Simulation summary

- cubic zinc telluride, Crᵢ center: r²SCAN+rVV10 (remark: the guest may have taken a host atom's site) minimum Cr–Zn interatomic distance in charge state 0 2.49 Å